First-principles data

Q: What does LAK on r²SCAN geometries give for an O atom (bonded to 1 Ga and 2 Zn; to 1 Ga and 3 Zn without the defect; 2.58 Å from the defect) at interstitial H (charge +1; as a hydroxyl; nearest metals Ga at 2.4 Å, Ga at 2.5 Å, Zn at 2.8 Å, Zn at 2.9 Å and Zn at 3.3 Å) in a-Ga-Zn-O (cation ratio Ga:Zn = 2:1) (remark: such values missed their lab check; a learned potential made the glass; includes a lasting rearrangement of the glass)?
A: The quadrupole coupling C_Q of ¹⁷O is 4.75 MHz.

Q: What does harmonic transition-state theory on optB88-vdW//rev-vdW-DF2 give for the reaction Ti(CH2)* → Ti* + CH2* on Si-terminated C54-TiSi2(111) (remark: the same calculation in rev-vdW-DF2 missed its lab check on barriers; the saddle has no imaginary mode on a rigid slab)?
A: The log10 of the forward rate constant in s⁻¹ (200 °C) is 4.2, the log10 of the forward rate constant in s⁻¹ (300 °C) is 5.7, the log10 of the forward rate constant in s⁻¹ (400 °C) is 6.7 and the log10 of the backward rate constant in s⁻¹ (300 °C, per site at unit coverages) is 8.4.